DFT results

r2SCAN+rVV10 run on monoclinic ordered Mo0.75W0.25O3 in Cm, ε_biax = +3% in the (001) plane, all other strains zero finished: mean distance to the closest neighbouring atom = 1.775 angstrom, smallest first-neighbour distance of molybdenum = 1.672 angstrom, maximum distance from Mo to its first-shell neighbors = 2.261 angstrom
MACE-MPA-0 (machine-learned potential) run on cubic tantalum trialuminide in Fm-3m finished: formation energy per atom = 0.28 eV per atom [observed: TaAl3 (I4/mmm): formation enthalpy = -26.1 kcal/mol (298 K)]
HSE06 run on monoclinic Pd5Ni in C2/m, cell parameters taken from Pd5Au finished: mean density of states in a window of roughly ±0.2 eV centred on EF = 0.575 states/eV per atom, electron spin polarization in an energy window around EF = -60.62 %, maximum spin magnetic moment on a single atom = 1.614 μB
r2SCAN run on orthorhombic sulfur in Cmcm, at 4.5 GPa (remark: doubtful) finished: hole effective mass mh* harmonically averaged over directions = 0.455 m0
rVV10 run on C3H9ClSi in P21/m, at 4 GPa finished: average volume per atom = 8.7 Å³ per atom
PBEsol run on orthorhombic Mg3MoN3 in Cmcm finished: average volume per atom = 11.5 Å³ per atom
mBEEF run on tetragonal LaBiS in P4/nmm (remark: doubtful) finished: mean density of states in a window of roughly ±0.4 eV centred on EF = 0.121 states/eV per atom
r2SCAN+D3(BJ) run on C18H12Br4 in P-1, at 8 GPa finished: frequency of the lowest Γ-point optical mode (negative values denote imaginary frequencies) = 65.27 1/cm
vdW-DF2 run on tetragonal CsRbSnI6 in P4_2/mmc finished: configurational energy (F-43m ordering taken as zero) = -0.482 meV/atom
r2SCAN run on Ru3Ni3Ge2Si2 in Cm, +0.5% biaxial strain in the (010) plane finished: average volume per atom = 13.8 Å³ per atom
v2-sregTM run on monoclinic ordered Ta1.75Nb0.25C in Pm finished: mean density of states in a window of roughly ±0.4 eV centred on EF = 0.260 states/eV per atom
PBEsol run on monoclinic ordered Hf0.25Ti1.75BN in Cm finished: mean density of states in a window of roughly ±0.4 eV centred on EF = 0.374 states/eV per atom
PET-OMat-S (machine-learned potential) run on trigonal CuAuBiSn2 in P3m1 finished: elastic stiffness constant C44 = 20.45 GPa, ν (Hill average) = 0.394, longitudinal wave velocity of the polycrystalline aggregate = 2.737 km s⁻¹, shear sound speed (polycrystalline) = 1.147 km s⁻¹, θD from the mean sound velocity = 132.9 K
r2SCAN+rVV10 run on monoclinic CuP2WSe6 in C2 (remark: doubtful: a missing or small moment may come from starting with too little spin, or none) finished: ⟨dNN⟩ (W site, 6-fold coordination) = 2.552 angstrom
PBEsol run on orthorhombic CsNa2CdF5 in Immm finished: calculated VBM–CBM gap = 4.16 eV
HSE06 run on orthorhombic NaAu3ZrTe4 in Imm2 finished: calculated VBM–CBM gap = 1.22 eV
r2SCAN run on Li2EuGeS4 in I-42m, +0.75% biaxial strain in the (100) plane finished: total magnetic moment per atom = 0.88 μ_B/atom
PBEsol run on Nb7Ni in R-3m, -0.5% uniaxial strain along [11-20] finished: mean density of states in a window of roughly ±0.4 eV centred on EF = 0.975 states/eV per atom, total energy per atom referenced to zero strain = 0.147 meV/atom, longitudinal stress in uniaxial tension (+) or compression (−) = -0.718 GPa
PBEsol run on hexagonal Fe6InSi in P-6m2 finished: average volume per atom = 12.1 Å³ per atom
r2SCAN run on hexagonal Zr6CrSb2 in P-62m, -1.5% strain along the [1-100] axis, no transverse cell relaxation finished: mean density of states in a window of roughly ±0.2 eV centred on EF = 0.823 states/eV per atom, total energy per atom referenced to zero strain = 2.534 meV/atom, longitudinal stress in uniaxial tension (+) or compression (−) = -2.610 GPa
PET-OMAD-S (machine-learned potential) run on YScTl2S4 in P2/m finished: formation energy per atom = -1.46 eV per atom
MS1 run on cubic krypton in Fm-3m (remark: doubtful) finished: hole effective mass mh* harmonically averaged over directions = 2.916 m0
HSE06 run on orthorhombic Sr4Ni3P in Pmm2 finished: formation energy per atom = -0.31 eV per atom
r2SCAN run on monoclinic Fe5Sn in C2/m, ferromagnetically ordered finished: average volume per atom = 13.1 Å³ per atom
r2SCAN run on tetragonal Pt7Ni in I4/mmm (remark: not the ground state) finished: mean density of states in a window of roughly ±0.4 eV centred on EF = 1.340 states/eV per atom, highest phonon frequency at q = 0 for the cell used in the calculation = 207.4 1/cm, maximum spin magnetic moment on a single atom = 1.090 μB
PET-OMAD-S (machine-learned potential) run on Sc3RhPd2Ga3 in P-62m finished: elastic stiffness constant C44 = 61.07 GPa, ν (Hill average) = 0.330, longitudinal wave velocity of the polycrystalline aggregate = 4.816 km s⁻¹, shear sound speed (polycrystalline) = 2.428 km s⁻¹, θD from the mean sound velocity = 318.1 K
HSE06 run on Ti3InN in Pm-3m, +2% biaxial strain in the (001) plane finished: calculated VBM–CBM gap = 0.00 eV
r2SCAN run on orthorhombic La4MnPdN4 in Cmmm finished: mean density of states in a window of roughly ±0.2 eV centred on EF = 0.197 states/eV per atom, electron spin polarization in an energy window around EF = -17.44 %
r2SCAN run on Ni6AlTe2 in I4mm, +3% uniaxial strain along [001], other dimensions held finished: calculated VBM–CBM gap = 0.00 eV
r2SCAN run on hexagonal Y6CoBiSb in P-6, ε_biax = +3% in the (10-10) plane, all other strains zero finished: mean distance to the closest neighbouring atom = 3.079 angstrom, smallest first-neighbour distance of antimony = 3.268 angstrom, maximum distance from Sb to its first-shell neighbors = 3.374 angstrom
r2SCAN run on Hf3In2 in R-3m finished: mean density of states in a window of roughly ±0.2 eV centred on EF = 0.884 states/eV per atom
PBEsol run on tetragonal MoCo2Ti in I4/mmm finished: mean density of states in a window of roughly ±0.2 eV centred on EF = 1.121 states/eV per atom, Fermi-surface average of vF = 3.308 10⁵ m/s